Simulation summary

When K6MnZrTiO4F8 (space group C2/m) is calculated with PBEsol+U, the electronic permittivity is 3.00, the lowest optical vibration at Γ is 16 cm⁻¹, the highest vibration at Γ, with the longitudinal shift is 781 cm⁻¹, the largest principal Born charge of Zr is 7.71 e and the largest principal refractive index is 1.82.
We ran HSEsol on ordered ReGa$_{0.5}$Al$_{0.5}$Si (space group P4mm) and found that its electronic permittivity is 16.22, its lowest optical vibration at Γ is 142 cm⁻¹ and its highest vibration at Γ, with the longitudinal shift is 507 cm⁻¹.